First-principles data

With GW (G0W0 from r²SCAN), we obtain for Mn_V in CaO₅V₂ (Pmmn, orthorhombic) (on 1 of 8 sublattice sites) (remark: doubtful) a computed largest E_g near the Fermi energy of 1.434 eV.

With M05-2X, we obtain for Si substituting for O in cubic SrTiO3 (Pm-3m) (1 in 24) (remark: doubtful) a computed largest E_g near the Fermi energy of 2.974 eV. In the lab, undoped SrTiO3 (Pm-3m) shows a band gap of 3.2 eV (bulk).